crystal, space group, functional, result
intermetallic MnZn2, "I41/amd, No. 141", r2SCAN, elastic modulus c11 129 GPa; elastic modulus c12 50.1 GPa; elastic modulus c13 77.5 GPa; elastic modulus c33 132 GPa; elastic modulus c44 77.1 GPa; elastic modulus c66 65.0 GPa
intermetallic Pt3Au, "R-3m, No. 166", r2SCAN, elastic modulus c11 342 GPa; elastic modulus c12 199 GPa; elastic modulus c13 188 GPa; elastic modulus c33 311 GPa; elastic modulus c44 29.8 GPa; elastic modulus c14 9.9 GPa